MoWPd2Pt2 (space group Pmm2)
functional: LDA
remark: doubtful: it includes the strain energy of another functional's geometry
energy of mixing from MoWPt4 and MoWPd4 in the Pmmn structure: -23.10 meV/atom

Ru2Ni3Al5 (space group Cmmm)
functional: HSE06
calculated band gap: 0.00 eV

ScHfGa6 (space group P4/mmm), neutral point defect Hf_Sc, 32-atom cell, chemical potentials of the pure elements
functional: SevenNet-l3i5 (machine-learned potential)
defect formation energy: 0.54 eV

Ga4PAs2Sb (space group Pm), Si substituting for As (site 1 of 2), 1 in 8
functional: PBEsol
remark: doubtful
substitution energy: 0.99 eV

Sr5CaO6 (space group C2/m)
functional: rigid-ion Morse (force field)
bulk modulus: 81 GPa

Y3CuAl3Ge2 (space group P31m), neutral point defect V_Y, simulation box of 27 atoms
functional: r2SCAN
mean outward shift of the defect site's first shell of neighbours: -0.037 Å
largest shift of a host atom: 0.081 Å

Sc3In2AlN6 (space group P-3m1), neutral Al-on-Sc antisite (site 1 of 2), 36-atom cell, from the pure elements
functional: r2SCAN
defect formation energy: 2.11 eV

V3Cr3W2 (space group R-3m)
functional: r2SCAN
energy of formation: 0.07 eV/atom

Sn3S4Se2 (space group C2/m), isolated sheet, 2-layer-thick film
functional: PBEsol+D3(BJ)
ionization energy: 6.17 eV

IrIn6 (space group P4/mmm), Ni substituting for Ir, 1 in 4
functional: r²SCAN+rVV10
substitution energy: 0.32 eV

wolframite-type magnesium molybdate (space group P2/c), point defect Ag_Mo, site fraction 1/4
functional: MN15
calculated gap between filled and empty levels: 2.785 eV
net spin moment of the cell: 1 μB
largest spin moment on one atom: 0.570 μB

Cd5S3SeTe (space group Imm2), (010) facet, 6.4-Å-thick slab
functional: HSE06
electron affinity: 3.80 eV